Compound; Space group; Method; E_mix (ref. AlB3Sb4 and AlB3As4, both P-43m) [meV atom⁻¹]
AlB3SbAs3; R3m; GGA-PBEsol; 37.43